Al8Cr4Ce (I4/mmm) by DFT (r2SCAN) -> net magnetization 0.0 Bohr magnetons per atom
SnCrTe4 (Imma) by r2SCAN+rVV10 -> net magnetization 0.0 Bohr magnetons per atom